DFT results

formula, symmetry, case, theory, remark, result
"hydroxylated rutile SnO2(110), with 4.7 terminal OH and 4.7 bridging OH per nm²", -, "reaction O-H* + InCp → O-In* + CpH (first ligand exchange), 1.29 nm² cell", RPBE//r²SCAN+rVV10, not checked against measurements; sensitive to the slab's thickness, "reaction energy from separated reactants to separated products -0.22 eV; ΔE_rxn from the separated reactants to the adsorbed products, prior to desorption -0.15 eV; ΔE_des of the gaseous product -0.07 eV"
P-4m2 InAlP2 with 6.8×10²⁰ Zn atoms/cm³ occupying 6.25% of the In positions, -, "chemically ordered alloy, periodic neutral impurities, r2SCAN lattice of the undoped host, spin-orbit coupling neglected", TASK on r²SCAN geometries, not checked against measurements, "energy of the electron valley a fraction 0.21 from Γ toward Z, referenced to the CBM, undoped host 0.113 eV; shift on doping of the conduction valley located 0.21 of the way from Γ to Z relative to the conduction band minimum -0.014 eV; R-valley energy referenced to the CBM in the undoped host 0.117 eV; doping-induced change in the R conduction-valley energy relative to the CBM -0.014 eV"
BN (boron nitride), "F-43m, cubic", "point defect N(B), charge +1, spin 1/2, about C3v symmetry, nucleus: N with 3 N at 1.46 Å, part of the defect, 2.03 Å from the atom with the most spin", DD-PBE0 on HSE06 geometries, -, isotropic part of the nitrogen-14 hyperfine tensor 128 MHz; axial part b of the ¹⁴N hyperfine interaction (A∥ = a_iso + 2b) 19.0 MHz; e²Qq/h (¹⁴N) -7.27 MHz; Voronoi spin population of the atom 0.305 electrons
(101) face of alpha-cristobalite SiO2 carrying 4.9 hydroxyls per square nanometre as single silanols, -, "Hf atom (in C8H21HfN2S; bonded to 2 N and S, and to 2 O of the surface) of the adsorbed product of the step O-Hf(NEt2)3* + H2S → O-Hf(NEt2)2(SH)* + HNEt2 (earlier: Hf(NEt2)4 binds at O-H and loses NEt2 as HNEt2), surface concentration Γ = 0.61 nm⁻²", r²SCAN ΔSCF on r²SCAN+rVV10 geometries, not checked against measurements; the product may have lower forms; less sure for a transition metal in a compound, core-level Hf 4f7/2 binding-energy shift (relative to Hf bonded to 4 N in gaseous Hf(NEt2)4) 0.93 eV; initial-state part of the Hf 4f7/2 shift (relative to Hf bonded to 4 N in gaseous Hf(NEt2)4) 1.33 eV; final-state (screening) part of the Hf 4f7/2 shift (relative to Hf bonded to 4 N in gaseous Hf(NEt2)4) -0.40 eV